Calculated properties

monoclinic SrZn2Sn2 (C2/m) was studied in DFT-r2SCAN, where its shear modulus equals 34.4 GPa, its modulus of elasticity in tension equals 84.7 GPa, its Poisson's ratio (μ) equals 0.23, its density equals 6.17 g cm⁻³, its bulk modulus B equals 52.0 GPa and its universal anisotropy factor AU equals 0.53.

Within r2SCAN+rVV10, orthorhombic SrLaAgTe2Se (Cmcm) is found to have a nearest-neighbour Ag–Se distance of 2.72 Å, a nearest-neighbour Ag–Te distance of 2.79 Å, a nearest-neighbour La–Se distance of 3.04 Å and a nearest-neighbour Sr–Se distance of 3.16 Å.

Within DFT-r2SCAN, Li3Au3Zn2 (Immm) is found to have a density of electronic states at εF of 0.22 per eV per atom.

monoclinic Tl5InO4 (C2/m) was studied in r2SCAN+rVV10, where its electron effective mass along a direction 26° from [101] equals 0.23 m0, its effective electron mass in the b direction equals 0.37 m0 and its electron effective mass along a direction 14° from [10−1] equals 0.49 m0.

tetragonal MnCoGe4 (I4/m) was studied in DFT-r2SCAN, where its bulk modulus B equals 100 GPa.

Within DFT-r2SCAN, Tb3WO6(BO3) (P63) is found to have an elastic modulus c11 of 234 GPa, an elastic modulus c12 of 95.1 GPa, an elastic modulus c13 of 89.6 GPa, an elastic modulus c33 of 249 GPa and an elastic modulus c44 of 60.3 GPa.

Within DFT-r2SCAN, tetragonal La2Rh5ZnB2 (P4/mbm) is found to have a La 5d projected DOS at the Fermi level (states/eV per La atom) of 0.20, a La 4f projected DOS at the Fermi level (states/eV per La atom) of 0.030, a Rh 4d projected DOS at the Fermi level (states/eV per Rh atom) of 0.33, a Zn 3d projected DOS at the Fermi level (states/eV per Zn atom) of 0.006 and a B 2p projected DOS at the Fermi level (states/eV per B atom) of 0.22.

Within DFT-r2SCAN, orthorhombic Na2SeO4 (disodium selenate) (Fddd) is found to have a m*_DOS (electrons) of 0.54 m0, an effective conduction band density of states (300 K) of 9.8e+18 cm⁻³, an energy separation to the next conduction band of 1.75 eV, an effective hole mass of 6.5 m0, a density-of-states mass md* for holes of 11 m0 and a valence-band effective DOS at 300 K of 9.8e+20 cm⁻³.

rhombohedral Rb4CeSc3Te8 (R-3m) was studied in r2SCAN+rVV10, where its net magnetization equals 0.06 μB/atom.

tetragonal Sm4Si2O7Se3 (I41/amd) was studied in DFT-r2SCAN, where its electron effective mass equals 2.00 m0.

tetragonal CaZrO3 (calcium zirconium trioxide) (I4/mcm) was studied in DFT-r2SCAN, where its electron effective mass equals 0.87 m0.

Within DFT-r2SCAN, orthorhombic PdAsS (Pca21) is found to have a nearest-neighbour As–S distance of 2.27 Å and a nearest-neighbour Pd–S distance of 2.50 Å.

rhombohedral Sr2CaV2O8 (R-3m) was studied in DFT-r2SCAN, where its elastic modulus c11 equals 133 GPa, its elastic modulus c12 equals 53.5 GPa, its elastic modulus c13 equals 72.8 GPa, its elastic modulus c33 equals 223 GPa, its elastic modulus c44 equals 24.4 GPa and its elastic modulus c14 equals 0.7 GPa.

Within DFT-r2SCAN, monoclinic AuSn (P21/m) is found to have a reflectivity for light of wavelength 450 nm of 75 %, a reflectivity for light of wavelength 550 nm of 79 %, a reflectivity for light of wavelength 633 nm of 81 % and a reflectivity for light of wavelength 650 nm of 81 %.

121Sb Mössbauer spectroscopy of triclinic Fe5Sb(PO4)6 (P1) was studied in DFT-r2SCAN, where its isomer shift (IS) at the Sb site relative to InSb equals 9.39 mm/s, its electric quadrupole interaction parameter eQV_zz for antimony equals -0.49 mm/s, its Vzz(Sb) equals 1.11 ×10²¹ V/m² and its EFG asymmetry parameter η at the Sb site equals 0.84.

Within DFT-HSE06, triclinic Ni7(PO4)6 (P-1) is found to have a size of the largest magnetic moment inside any nickel atomic sphere of 1.71 μ_B and a size of the largest magnetic moment inside any oxygen atomic sphere of 0.27 μ_B.